We ran r2SCAN on polar orthorhombic (Pca21) ZrO2 with Mn on 3.12% of the cation sites and compensating vacancies on 1.56% of the O sites (stress-free, one quasi-random Zr31MnO63 cell, uniform polarization reversal with the polar and spacer layers swapping roles) (remark: not checked against measurements) and found that its polarisation switching barrier is 40.5 meV per formula unit, its energy offset of the reversed-polarization state from the starting state, without dopant migration is 17.3 meV per formula unit and its spontaneous polarisation along c, taken as half the switched charge is 48.2 μC/cm2.
When the non-polar Pbcn phase of HfO2 with 6.25% of the cations replaced by Sc and 6.25% by Ta (zero stress, one Hf28Sc2Ta2O64 special quasirandom structure (SQS)) is calculated with LDA (remark: not checked against measurements), the energy relative to the polar orthorhombic Pca2_1 phase is 111.9 meV per formula unit.
We ran HSE06 (relaxed in HSE06) on chlorine incorporated in place of oxygen in an amorphous Ga-Zn-O network (Ga-to-Zn ratio of 1 to 5) (oxygen position formerly bound to four zinc atoms at 1.96, 2.00, 2.02 and 2.03 Å, Fermi level at the bottom of the conduction band, relative to half a molecule each of Cl2 and O2) (remark: a learned potential made the glass; not checked against measurements; one site in one model) and found that its formation energy at charge +1 is 1.38 eV.
When the gas-phase addition MoO2F2 + H2O → MoO(OH)2F2 is calculated with transition-state theory with Eckart tunneling on CCSD(T)//ωB97X-D3(BJ) (remark: not checked against measurements; may be far slower at low pressure; its basis overbinds saddles with such heavy atoms, so the barrier is probably too low), the log10 k at 100 °C (high-pressure limit, k in cm³ molecule⁻¹ s⁻¹) is -22.9, the log10 k at 200 °C (high-pressure limit, k in cm³ molecule⁻¹ s⁻¹) is -21.1, the log10 k at 300 °C (high-pressure limit, k in cm³ molecule⁻¹ s⁻¹) is -19.8 and the log10 k at 400 °C (high-pressure limit, k in cm³ molecule⁻¹ s⁻¹) is -18.8.
We ran LDA on La/Sc co-doped SrTiO3 perovskite (1 La replacing Sr and 1 Sc replacing Ti per 8 f.u.) (disorder modeled by one quasirandom supercell at zero stress) (remark: not checked against measurements) and found that its E_form from 0.875 perovskite-type SrTiO3 and 0.125 perovskite-type LaScO3 is 26.1 meV per formula unit.
When a C atom (bonded to 3 H and C; C-C 1.51 Å) of intact adsorbed AlMe2(OiPr) on amorphous SiO2 bearing 4.1 silicon-bound CH3 groups per square nanometer (adsorbed at an areal density of 0.69/nm²) is calculated with r²SCAN on r²SCAN+rVV10 geometries (remark: one small patch, and a learned potential made the glass), the initial-state Bader charge of C (no core hole) is 0.06 e, the Bader charge on C in the core-hole state, including the charge of the hole is -1.13 e and the extra electrons in the adsorbate's Bader volumes with the core hole relative to the ground state (overestimate of charge transfer) is 0.10.
When N(CH3)2 ligand loss from Al(N(CH3)2)Cl* to give AlCl* and N(CH3)2* on the Al-terminated (110) surface of Al3Ta is calculated with optB88-vdW//rev-vdW-DF2 (remark: the same calculation in rev-vdW-DF2 missed its lab check), the energy barrier for the surface reaction from the adsorbed initial state is 1.13 eV.
When the gas-phase reaction Zn(OAc)2 → Zn(OAc) + OAc is calculated with a collision-limit estimate on ωB97M(2)//PBE0-D3(BJ) (remark: not checked against measurements), the log10 k∞ (s⁻¹), upper bound, 200 °C is -28.5, the log10 k∞ (s⁻¹), upper bound, 300 °C is -20.0 and the log10 k∞ (s⁻¹), upper bound, 400 °C is -14.1.
When perovskite SrHfO3 ((111) film at -2% biaxial strain, space group P21/c, pseudocubic axes a ≤ b ≤ c) is calculated with LDA (remark: the same calculation in PBEsol on the r2SCAN+rVV10 structure missed its lab check), the high-frequency dielectric constant along a is 4.45, the ε∞ along b is 4.48 and the c-axis electronic dielectric constant is 4.48.
When the gas-phase ion-pair formation e⁻ + MoO2Cl2(NHMe2) → MoO2Cl2⁻ + HNMe2⁺ + e⁻ is calculated with r²SCAN-D4//ωB97X-D3(BJ) (remark: not checked against measurements), the thermochemical threshold at 0 K is 6.45 eV.
When the Rh(111) surface reaction CpH_ads → Cp_ads + H_ads is calculated with harmonic transition-state theory on optB88-vdW//rev-vdW-DF2 (remark: the same calculation in rev-vdW-DF2 missed its lab check on barriers), the base-10 logarithm of the forward reaction rate constant in s⁻¹ at 200 °C is 10.1, the base-10 logarithm of the forward reaction rate constant in s⁻¹ at 300 °C is 10.7, the base-10 logarithm of the forward reaction rate constant in s⁻¹ at 400 °C is 11.1, the log10(k_rev/s⁻¹) at 300 °C, per site at unit coverages is 4.9 and the log10 of the probability of reaction per surface impingement from the gas at 300 °C is 0.0.
We ran HSE06 on B(F) in rhombohedral YOF (R-3m, no. 166) (remark: a charge may not be stable; the carriers may be the host's own) and found that its lowest stable charge state is -4 e.
When ZrO2 in the polar orthorhombic Pca2_1 structure doped with Ge at 6.25% of cation sites and containing uncompensated O vacancies at 1.56% of O sites (stress-free, one Zr30Ge2O63 SQS, monodomain, 1 = long axis, 3 = polarization direction with fluorite as the nonpolar reference) is calculated with LDA (remark: not checked against measurements), the C44 is 76 GPa, the C55 is 77 GPa and the C66 is 110 GPa.
When the splitting of the silicon model compound Si(SiH3)2(OH)-SiH3 at the Si-Si bond by the F⁻ anion in water (2 additional explicit water molecules, 1 M etchant, associative mechanism) is calculated with LC-ωPBE-D3(BJ)/SMD//B3LYP-D4 (remark: this method missed its lab check; in ωB97M-V/SMD it lies below a neighboring minimum, so is no barrier from that side), the Gibbs free energy of TS3 (H transfer) relative to the separated reactants at 25 °C is 60.0 kJ/mol.
When a Zn atom (neighbours O at 1.93, 1.96 and 2.01 Å; nearest metal Zn at 2.81 Å; 1.47 Å from the defect) with the most spin in its sphere at an O vacancy (charge +1; the missing O was bonded to 1 In and 3 Zn; nearest metals Zn at 1.5 Å, Zn at 2.1 Å, In at 2.5 Å, Zn at 3.5 Å and Ga at 3.6 Å) in amorphous 2:1:2 indium-gallium-zinc oxide is calculated with HSE06 on r²SCAN geometries (remark: not checked against measurements; a learned potential made the glass; it may ionize in a larger cell; the isotropic part lacks core polarization; this form is never the stable one in HSE06), the ⁶⁷Zn isotropic hyperfine parameter A_iso is 397 MHz, the smallest-magnitude principal value of the ⁶⁷Zn hyperfine tensor is 386 MHz, the principal ⁶⁷Zn hyperfine coupling constant of intermediate magnitude is 387 MHz and the ⁶⁷Zn HFC tensor principal value of greatest magnitude is 420 MHz.
We ran binary-encounter-Bethe (BEB) theory on Hartree-Fock orbitals with an ωB97M-V threshold on gaseous SiOBr2 (name: dibromooxosilicon) (remark: not checked against measurements) and found that its maximum total electron-impact ionization cross section is 10.9 Å² and its electron energy E_max at peak ionization cross section is 72 eV.
When the Mo3Si film grown by thermal ALD from successive MoOCl4, SiH4 and H2 exposures, in that order, on Si-terminated Mo3Si(110) (doses: 10 Pa for 2 s then 100 Pa for 10 s then 100 Pa for 10 s, with 5 s purges) is calculated with a mean-field microkinetic model on r²SCAN+rVV10//rev-vdW-DF2 (worse than guessing on published processes) (remark: this model missed its lab check; some by-products' volatility is assumed; saturation is unsure, as dense layers rebuild the surface; no growth of Mo3Si, with solid SiO2 favoured; that may be false, as this functional puts deposition too far uphill; the amount may depend on the film's assumed reach), the net number of Mo atoms deposited per unit area per cycle at 200 °C is 0.00 atoms/nm², the net number of Si atoms deposited per unit area per cycle at 200 °C is 0.00 atoms/nm², the net number of Mo atoms deposited per unit area per cycle at 300 °C is 0.0068 atoms/nm² and the net number of Si atoms deposited per unit area per cycle at 300 °C is 0.014 atoms/nm².
When a free-standing (001) film of 6 cation layers cut from monoclinic (P21/c) HfO2 (bare) is calculated with HSE06 on r²SCAN+rVV10 geometries (remark: not checked against measurements; the k-mesh can miss a band edge), the bulk-referenced electron affinity (average of the two surfaces) is 2.84 eV.
When the reaction Al(N(CH3)2)2Br* → Al(N(CH3)2)Br* + N(CH3)2* on Al/Sc-terminated Al3Sc(111) is calculated with RPBE//rev-vdW-DF2, the energy barrier for the surface reaction from the adsorbed initial state is 0.71 eV and the ETS − E(gas-phase reactant) is 0.14 eV.
We ran RPBE on Mn on Al's site in RuAl (Pm-3m) and found that its on-site magnetic moment of the Mn point defect, component along the net moment of the supercell is 2.61 μB.
When a near-interface C dangling bond with three Si back-bonds at SiO2 on both polar faces of 4H-SiC, in model 2 (0.8 Å into the 4H-SiC from interface 2, the C face, (000-1), of 4H-SiC against SiO2, total charge 0, reaction: C• + H2 → C-H + H) is calculated with LC-ωPBE + transition-state theory with a kT/h prefactor (remark: one path at one site in one model; the same calculation in HSE06 missed its lab check), the order of magnitude, log10(k/s⁻¹), of the forward rate with zero-point vibrational energy correction at 125 °C is 7.8, the order of magnitude, log10(k/s⁻¹), of the forward rate with zero-point vibrational energy correction at 400 °C is 10.1, the base-10 logarithm of the reverse rate constant (s⁻¹) including zero-point energy at 125 °C is 6.1 and the base-10 logarithm of the reverse rate constant (s⁻¹) including zero-point energy at 400 °C is 9.1.
We ran B2GP-PLYP-D3(BJ)//ωB97X-D3(BJ) on the gas-phase dissociative ionization e⁻ + NEtMe → C2H5⁺ + NMe + 2 e⁻ (parent molecule: ethylmethylaminyl radical) (remark: not checked against measurements) and found that its thermochemical threshold at 0 K is 11.10 eV.
We ran rev-vdW-DF2 on MoBr4(ads) → MoBr3(ads) + Br(ads) on tetragonal MoSi2(110) (Mo/Si termination) (remark: this method puts whole depositions too far uphill) and found that its ΔEr (each adsorbed species calculated separately) is 0.37 eV.
When Pb on S's site in free-standing monolayer 2H-WS2 is calculated with rev-vdW-DF2 (remark: not checked against measurements), the formation energy when neutral (from fcc Pb and α-S) is 3.21 eV.
We ran ωB97X-D3(BJ) on gaseous Si(O)HBr (name: bromohydridooxosilicon) and found that its zero-point vibrational energy is 0.353 eV.
We ran r²SCAN on r²SCAN+rVV10 geometries on a free-standing (111) film of 5 cation layers cut from polar orthorhombic (Pca21) Hf0.5Zr0.5O2 (polar axis c, Hf and Zr in alternate planes, with 1 HF taken up on each face per 45 Å² cell) (remark: not checked against measurements; sensitive to the arrangement of H) and found that its E_vac at the face with positive polarisation charge referenced to E_vac at the face with negative polarisation charge is -1.51 eV.
We ran HSE06-D3//r²SCAN+rVV10 on EtOH adsorbed on fluorinated anatase TiO2(101), with 5.2 terminal F and 5.2 bridging F per nm² (coverage 0.86 per nm², intact) (remark: not checked against measurements) and found that its E_slab+ads − E_slab − E_ads,free is -0.55 eV.
When regular network Al-O bond near the interface of a-InGaZnO4 with an a-Al2O3 overlayer (0.3 Å into the amorphous InGaZnO4 from interface 1, total charge 0, reaction: among the atoms of Al-O + HF, a step that breaks In-O, In-O, In-O, In-O, In-O, O-Al and O-H and forms In-F, In-O, In-O, In-O, In-O, O-Al and O-H) is calculated with HSE06 + transition-state theory with a kT/h prefactor (remark: one path at one site in one model; a more direct path may be much lower; may include a change elsewhere in the stack; not checked against measurements), the order of magnitude, log10(k/s⁻¹), of the forward rate with zero-point vibrational energy correction at 125 °C is -9.0, the order of magnitude, log10(k/s⁻¹), of the forward rate with zero-point vibrational energy correction at 400 °C is 0.2, the base-10 logarithm of the reverse rate constant (s⁻¹) including zero-point energy at 125 °C is -7.4 and the base-10 logarithm of the reverse rate constant (s⁻¹) including zero-point energy at 400 °C is 1.2.
When an S atom (bonded to 2 C, and to Cu of the surface) of intact adsorbed thiophene on bare Cu(111) (coverage 1.14 per nm²) is calculated with RPBE ΔSCF on r²SCAN+rVV10 geometries (remark: its lab check passed, but had no case like this), the Fermi-referenced S 2p3/2 XPS binding energy calibrated to a single measured peak is 164.22 eV.
We ran RPBE//r²SCAN+rVV10 on the etch step (*Si)2(*SiCl)SiCl → (*Si)2SiCl2 + *Si (Cl moving from its neighbour; once the site has reacted with 1 Cl2) on bare Si(100) slab with p(2×2) buckled dimer rows (periodic surface cell, 1.18 nm² in area) (remark: r2SCAN+rVV10 missed its lab check on barriers) and found that its activation energy is 1.83 eV.
We ran RPBE on r²SCAN+rVV10 geometries on tetragonal (P4mm) PbTiO3(001) sandwiched between short-circuited Pt(001) electrodes (17 cation planes thick, ending in TiO2, fcc Pt strained to fit the film, abrupt single-domain model, with Hf in place of all the outermost cations at its top interface, polarized away from the top interface) (remark: the same calculation in HSE06 missed its lab check) and found that its electron Schottky barrier height with polarization pointing away from the interface is 0.47 eV, its electron barrier Φe at the interface with positive bound polarization charge is 0.38 eV, its Φp (P pointing away from the interface) is 1.31 eV and its EF − EV at the interface that the polarisation points towards is 1.40 eV.
We ran transition-state theory on optB88-vdW//r²SCAN+rVV10 on (cyclopentadienyl)tris(dimethylamido)hafnium adsorbed on a full inhibitor layer of butanal (bound by butanal → C4H7O* + ½ H2; 4.0 per nm²) on bare W(110) (1.48 nm² cell) (remark: not checked against measurements; with estimated vibrations) and found that its common logarithm of k_des in s⁻¹ for the molecularly adsorbed species leaving intact at 150 °C is 10.3 and its common logarithm of k_des in s⁻¹ for the molecularly adsorbed species leaving intact at 250 °C is 12.0.